RbLiF2 (space group C2/c) (+2% axial strain along [100] at fixed cross-section) was studied in PBEsol, where its mean distance to the nearest neighbour equals 2.081 Å, its shortest distance from Li to its first shell of neighbours equals 1.824 Å and its longest distance from Li to its first shell of neighbours equals 1.884 Å.
Within r2SCAN, TiO2 (titanium(IV) oxide) (space group C2/m) (lattice fixed to that of ZrO2) is found to have a mean distance to the nearest neighbour of 1.835 Å and a mean distance from the Ti site to its 6 nearest neighbours of 2.142 Å.
Within PBEsol, HfZrTi4N6 (space group C2) (+3.38% shear strain between [001] and [010]) is found to have a mean distance to the nearest neighbour of 2.111 Å, a shortest distance from N to its first shell of neighbours of 2.071 Å and a longest distance from N to its first shell of neighbours of 2.247 Å.
Within PBE, ScN (scandium(III) nitride) (space group Fm-3m) (lattice fixed to that of InN) is found to have a mean distance to the nearest neighbour of 2.354 Å and a mean distance from the Sc site to its 6 nearest neighbours of 2.354 Å.
Within PBEsol, MgCo6Si6 (space group P6/mmm) (lattice fixed to that of MgCo6Ge6) is found to have a mean distance to the nearest neighbour of 2.406 Å and a mean distance from the Si site to its first shell of neighbours of 2.462 Å.
Within r2SCAN, Zn7S6Se (space group Imm2) (ε_biax = -1.5% in the (001) plane, all other strains zero) is found to have a mean distance to the nearest neighbour of 2.315 Å, a shortest distance from Zn to its first shell of neighbours of 2.304 Å and a longest distance from Zn to its first shell of neighbours of 2.413 Å.
Within LDA, BaSrO2 (space group R-3m) (applied [0001]–[11-20] shear of +0.75%) is found to have a mean distance to the nearest neighbour of 2.603 Å, a shortest distance from O to its first shell of neighbours of 2.573 Å and a longest distance from O to its first shell of neighbours of 2.712 Å.
A two-dimensional (2D) nanosheet of LaI2 (lanthanum diiodide) (+0.8% equibiaxial in-plane strain) was studied in PBEsol, where its mean distance to the nearest neighbour equals 3.331 Å, its height between the outermost atoms equals 3.718 Å, its shortest distance from I to its first shell of neighbours equals 3.331 Å and its longest distance from I to its first shell of neighbours equals 3.909 Å.
Co3Fe (space group P4/mmm) (lattice fixed to that of Pt3Fe) was studied in PBE, where its mean distance to the nearest neighbour equals 2.737 Å and its mean distance from the Co site to its 12 nearest neighbours equals 2.763 Å.
Within LDA, Cu3Sn (space group P-6m2) (lattice fixed to that of Au3Sn) is found to have a mean distance to the nearest neighbour of 2.637 Å and a mean distance from the Cu site to its 12 nearest neighbours of 2.906 Å.
Ca3Hf3Cd2C2 (space group P-4m2) (+3% biaxial strain in the (001) plane, other dimensions held) was studied in r2SCAN, where its mean distance to the nearest neighbour equals 2.553 Å, its shortest distance from C to its first shell of neighbours equals 2.183 Å and its longest distance from C to its first shell of neighbours equals 2.670 Å.
Fe2AlO4 spinel (space group Fd-3m) (applied [001]–[110] shear of +3.6%) was studied in PBEsol, where its mean distance to the nearest neighbour equals 1.874 Å, its shortest distance from Fe to its first shell of neighbours equals 2.063 Å and its longest distance from Fe to its first shell of neighbours equals 2.080 Å.
Ag3CuIn4 (space group Pmm2) (ε_biax = +1.5% in the (001) plane, all other strains zero) was studied in r2SCAN, where its mean distance to the nearest neighbour equals 2.836 Å, its shortest distance from In to its first shell of neighbours equals 2.778 Å and its longest distance from In to its first shell of neighbours equals 3.421 Å.
Within PBE, Au3In2Sn3 (space group Pm) (-3.6% biaxial strain in the (010) plane, other dimensions held) is found to have a mean distance to the nearest neighbour of 2.829 Å, a shortest distance from Sn to its first shell of neighbours of 2.814 Å and a longest distance from Sn to its first shell of neighbours of 3.558 Å.
Within PBEsol, SnSiO4 (space group C2) is found to have a mean distance to the nearest neighbour of 1.712 Å, a lattice constant a of 5.306 Å, a lattice constant b of 9.150 Å, a lattice constant c of 8.971 Å and a β of the conventional cell of 92.97 °.
Within LDA, ZrN (zirconium(III) nitride) (space group F-43m) (lattice fixed to that of NbN) is found to have a mean distance to the nearest neighbour of 2.034 Å and a mean distance from the Zr site to its 4 nearest neighbours of 2.034 Å.